At the ωB97M-V/SMD//B3LYP-D4 with no outer waters and a literature proton hydration energy level, the reaction of [Hf(OH)₄(H₂O)₂] with NCS⁻ and H⁺ in water to give [Hf(NCS)(OH)₃(H₂O)₂] and H₂O (ligand, in any protonation state: thiocyanate) (remark: not checked against measurements, and ωB97M-V/SMD's mean absolute error on binding constants is 8.1 log units) shows a logarithm of the equilibrium constant (log_10 K) at 25 °C of 8.0 and a Δ_rG° at 25 °C of -45.4 kJ/mol.
According to HSE06 on r2SCAN geometries, F-43m SiGe containing 8.7×10²⁰ cm⁻³ of In_Ge defects (3.7% of Ge sites) (atomically ordered alloy, neutral dopants on a regular lattice, r2SCAN cell of the dopant-free crystal, SOC off) (remark: not checked against measurements) has a ΔE on doping of the lowest split VBM level of -0.603 eV, a SW of the lowest VBM sublevel of 16 %, a shift of the second-lowest VBM sublevel (doped − undoped) of 0.263 eV and a spectral weight (SW) of the second lowest of the levels split from the top of the valence band of 83 %.
According to r2SCAN+rVV10, the reaction Ti-O + NH3 → Ti-NH2 + H-O of one molecule with one Ti-O bond in TiO₂ (amorphous) (at one 1.79 Å bond picked for a low product, with the attacked Ti bonded to 5 O, and the leaving O to 2 Ti at an angle of 138° to the bond, at the transition state) (remark: a learned potential made the glass; other bonds change too; the attacked bond doesn't fully break) has a Bader effective charge of the Ti being attacked of 2.26 e, an AIM charge on the departing oxygen atom of -1.18 e, a net Bader charge on the reacting molecule's N of -1.33 e and a net Bader charge on the transferring H of 0.57 e.
According to r2SCAN, a vacancy of P in zinc-blende InP (F-43m) (net spin 0 μB at charge +3 and 1 μB at charge +2) (remark: one charge is never the lowest (negative U); this method missed its lab check) has a charge-state transition level (2+/3+) referenced to the VBM of 0.12 eV and a charge-state transition level (2+/3+) under the CBM of 0.91 eV.
At the rev-vdW-DF2 on r2SCAN+rVV10 geometries level, one NH3 molecule in fluorosilicate glass (SiOF) with 7% F (modelled as Si36F8O68) (remark: not checked against measurements; the glass is a bond-switching model; in some cells a lower path may be missing) shows an overall permeation barrier along the optimal minimum-energy path (MEP) through the glass, referenced to the isolated gas species (5-cell median) of 0.21 eV and a migration barrier from the lowest-energy site to the highest saddle point on the most favorable path through the glass, median across 5 simulation cells of 0.77 eV.
At the ωB97M-V/SMD//B3LYP-D4 with no outer waters level, [Cr(SO₄)(H₂O)₅]⁺ in aqueous solution (octahedral, quartet, ligand bound by 1 sulfuryl O; ligand, in any protonation state: sulfate) shows a partial charge on Cr from IAO population analysis of 1.58 e, an IAO charge on the SO₄ ligand of -1.45 e, an average H2O ligand charge (IAO) of 0.17 e, a most positive H atomic charge (IAO) of 0.452 e and a net spin population (α − β) on Cr of 2.92.
According to LDA, Al-substituted polar orthorhombic ZrO₂ with Al on 18.8% of cation sites and 4.69% of the O sites vacant to compensate it (mechanically free, single Zr₂₆Al₆O₆₁ SQS, monodomain, long axis as 1, polarization as 3, sign of P taken from the fluorite reference) (remark: not checked against measurements; the polar phase is strongly distorted; functionals disagree widely) has a piezoelectric stress coefficient e33 of -0.60 C m⁻².
At the ωB97X-D3(BJ) level, gaseous GeF4(py)⁺ (doublet, in loosely held pieces, cation of: tetrafluoro(pyridine)germanium) shows a Hirshfeld partial charge on germanium of 0.79 e, a minimum Hirshfeld charge on a single F atom of -0.20 e, a Hirshfeld charge of the most positive fluorine atom of -0.17 e, a net Hirshfeld spin population at the Ge site of 0.00, a lowest Hirshfeld atomic spin density among the F atoms of 0.00 and a maximum Hirshfeld spin population on a single F atom of 0.01.